compound & case & method & remark & Bader charge of the Zn atom [e] & total Bader charge of the ligands [e] & outward displacement of the Zn atom [Å] & length of the Zn atom's shortest bond to the surface [Å] & number of the Zn atom's remaining bonds to the surface \\
\hline
fluorinated (10$\bar{1}$0) facet of wurtzite-phase ZnO carrying 11.9 F per square nanometre & top Zn atom (originally bonded to 4 F and 1 O) carrying 2 HCOO (the surface has 2 F fewer), 1.34 nm² slab cell & r2SCAN+rVV10 & the surface is metastable, as it has a lower form & 1.42 & -1.34 & 1.56 & 1.90 & 2 \\